Simulation summary

* cubic yttrium(III) oxide, V_O center, total magnetization (μB): 0 for q = 0, 1 for q = -1: HSE (remark: the host also self-traps holes; such values missed their lab check) emission linewidth at 0 K for hole capture by the -1 charge state 0.47 eV
* gaseous HfCp, name: (cyclopentadienyl)hafnium: ωB97M-V//ωB97X-D3(BJ) (remark: not checked against measurements; a ground state's spin is unsure; spin-contaminated) AIE 5.97 eV
* gas-phase silylation reaction SiH(CH3)3 + SiH4 → CH3SiH(CH3)SiH3 + CH4: transition-state theory with Eckart tunneling on CCSD(T)//ωB97X-D3(BJ) (remark: not checked against measurements) common logarithm of the high-pressure limiting rate coefficient in cm³ molecule⁻¹ s⁻¹ at 100 °C -58.1, common logarithm of the high-pressure limiting rate coefficient in cm³ molecule⁻¹ s⁻¹ at 200 °C -48.5, common logarithm of the high-pressure limiting rate coefficient in cm³ molecule⁻¹ s⁻¹ at 300 °C -42.2, common logarithm of the high-pressure limiting rate coefficient in cm³ molecule⁻¹ s⁻¹ at 400 °C -37.7
* Si(OH)3⁺ + OH⁻ channel in the electron-impact ion-pair dissociation of gas-phase Si(OH)4: CCSD(T)//ωB97X-D3(BJ) (remark: not checked against measurements) thermochemical threshold at 0 K 10.85 eV